r²SCAN predicts that Cr on Ga's site in zinc-blende GaAs in F-43m (charge -1, 4 unpaired electrons) (remark: rough, as its electronic state depends on the k-points; sensitive to a small gap between the defect's levels) has a minimum principal value of the onsite force-constant tensor Φ_ii of the chromium atom of 8.1 eV/Å², an on-site IFC of Cr (intermediate axis) of 9.4 eV/Å² and an on-site force constant of Cr along the stiffest direction of 9.6 eV/Å².